DFT results

Compound & Symmetry & Case & Functional & Remark & Result \\
\hline
NiAs-type molybdenum mononitride & P63/mmc, no. 194 & +1.5% uniaxial strain along [0001] & SevenNet-l3i5 (machine-learned potential) & - & strain energy E_s 3.844 meV atom⁻¹; longitudinal stress in uniaxial tension (+) or compression (−) 8.130 GPa \\
Pt3S4Se2 & P-3m1, no. 164 & -1.5% biaxial strain in the (0001) plane & rev-vdW-DF2 & doubtful: it includes the strain energy of another functional's geometry & strain energy E_s -2.287 meV atom⁻¹ \\
sodium metaphosphate (NaPO3) & R-3c, no. 167 & +1.5% biaxial strain in the (0001) plane & DFT-r2SCAN & - & strain energy E_s 1.331 meV atom⁻¹; average in-plane stress (tensile positive) 1.311 GPa \\
TiWAl & Fmm2, no. 42 & -1.6% uniaxial strain along [010] & PET-MAD-S 1.6 (machine-learned potential) & - & strain energy E_s 3.009 meV atom⁻¹; longitudinal stress in uniaxial tension (+) or compression (−) -3.752 GPa \\
3R-CuRhO2 & - & +3% biaxial strain in the (0001) plane & DFT-PBE & - & strain energy E_s 12.79 meV atom⁻¹; average in-plane stress (tensile positive) 5.557 GPa \\
Ag3Cu5O4 & Cm & +1.6% uniaxial strain along [001], other dimensions held & DFT-PBEsol & - & strain energy E_s 1.116 meV atom⁻¹; longitudinal stress in uniaxial tension (+) or compression (−) 1.890 GPa \\
ordered Cd0.5Hg0.5Te & P3m1, no. 156 & +1% uniaxial strain along [11-20] & Stillinger-Weber (force field) & - & strain energy E_s 0.499 meV atom⁻¹; longitudinal stress in uniaxial tension (+) or compression (−) 0.467 GPa \\
Ge2Bi2Te5 & Cm & -1% biaxial strain in the (100) plane & DFT-PBEsol & - & strain energy E_s 1.982 meV atom⁻¹; average in-plane stress (tensile positive) -0.995 GPa \\
NbMo2 & P-3m1, no. 164 & +2.4% biaxial strain in the (0001) plane & PET-OMAD-S (machine-learned potential) & - & strain energy E_s 14.31 meV atom⁻¹; average in-plane stress (tensile positive) 6.180 GPa \\
Si3H & P-3m1 & +2% biaxial strain in the (0001) plane & DFT (LDA) & - & strain energy E_s 8.319 meV atom⁻¹; average in-plane stress (tensile positive) 3.781 GPa \\
ordered Mg0.25Zn0.75O & Amm2, no. 38 & -3% uniaxial strain along [010] & DFT-PBE & - & strain energy E_s 4.255 meV atom⁻¹; longitudinal stress in uniaxial tension (+) or compression (−) -3.208 GPa \\
pyrite-type magnesium ditelluride & Pa-3, no. 205 & -0.75% biaxial strain in the (111) plane & DFT (LDA) & - & strain energy E_s 0.853 meV atom⁻¹; average in-plane stress (tensile positive) -0.662 GPa \\